First-principles data

r2SCAN+rVV10 run on W substituting for Hf near the interface of amorphous HfO2 on single-layer WS2, 2.2 Å into the amorphous HfO2 from interface 1, at a site bonded to 7 O (remark: one site in one model; a metastable level in HSE06; the defect moves or rebonds away from this site; the same calculation in HSE06 missed its lab check) finished: ε(0/-1) − E_VBM (monolayer WS2) = 1.69 eV